BeMg2C in No. 160 was studied in r2SCAN, where its magnetic moment per atom equals 0.0 μB per atom.
BiIn2Te in No. 123 was studied in PBEsol, where its magnetic moment per atom equals 0.0 μB per atom.
Within r2SCAN, HfMg2B6 in No. 65 is found to have a magnetic moment per atom of 0.0 μB per atom.
Al11Cu5Li16 in No. 217 was studied in r2SCAN, where its magnetic moment per atom equals 0.0 μB per atom.